Simulation summary

HSE predicts that FeGe₈As₇Te₂₀ in Cm has a theoretical E_gap of 0.53 eV. When CdGeP2 (I-42d) is measured, the band gap is 1.8 eV. evGW0 gives chalcopyrite cadmium germanium phosphide in I4̄2d a theoretical E_gap of 1.73 eV. r²SCAN predicts that Sb(PO₄)(OH) in P1̄ has a theoretical E_gap of 2.63 eV. HSE gives Tm₂MgSe₄ spinel (remark: 4f levels left out) a theoretical E_gap of 2.23 eV. HSEsol predicts that Sr₃GaN₃ in P6₃/m has a theoretical E_gap of 1.45 eV. r²SCAN gives Ag₁₆Mg₇SnO₃₂ in I4̄ a theoretical E_gap of 0.00 eV. r2SCAN+U predicts that Ca₂₄Co₅ScO₃₆ in P3̄ has a theoretical E_gap of 0.00 eV. r²SCAN predicts that BiGaO₃ in R3m has a theoretical E_gap of 3.38 eV. r2SCAN+rVV10 predicts that Mg₂Cu₃Zn in P6₃/mmc has a theoretical E_gap of 0.00 eV. HSE predicts that Sr₃(BO₃)As in P6₃/mmc has a theoretical E_gap of 2.78 eV. r²SCAN predicts that ScIrO₃ in Pnma has a theoretical E_gap of 1.83 eV. HSE06+D3 predicts that Bi₂WO₆ (bismuth tungstate) in C2/m has a theoretical E_gap of 3.23 eV. HSEsol gives In₂SnS in I4̄2d a theoretical E_gap of 0.30 eV. DD-r2SCANH with spin-orbit coupling gives LiMg₆GaO₈ in P4/mmm a theoretical E_gap of 6.23 eV. HSE gives Ca₂BiVO₆ in Cmc2₁ a theoretical E_gap of 4.37 eV. HSE predicts that LaNiSb₂ in P4/nmm has a theoretical E_gap of 0.00 eV. r²SCAN predicts that ZrTi2N3 in Immm has a theoretical E_gap of 0.00 eV. As measured, WS2 (P63/mmc) has a band gap of 1.35 eV (indirect, bulk). r2SCAN+rVV10 predicts that 2H-tungsten disulfide has a theoretical E_gap of 1.13 eV. GW (G₀W₀@r2SCAN) gives Au₃Sb(NO₂)₄(NO₃)₁₆ in P1̄ (start: r²SCAN) a theoretical E_gap of 4.90 eV. As measured, ZnO (F-43m) has a band gap of 3.27 eV (zinc blende). HSE06+D3 gives zinc-blende ZnO a theoretical E_gap of 2.43 eV. HSE gives cubic perovskite thallium magnesium fluoride a theoretical E_gap of 5.28 eV. GW (G₀W₀@r2SCAN) gives YSiSe₃ in P2₁/c (start: r²SCAN) a theoretical E_gap of 3.08 eV. HSE predicts that Mg₈Hg₃ZrS₁₂ in P1 has a theoretical E_gap of 1.51 eV. Experimentally, LiInTe2 (I-42d) has a band gap of 1.46 eV (chalcopyrite). HSE gives chalcopyrite lithium indium telluride a theoretical E_gap of 2.30 eV.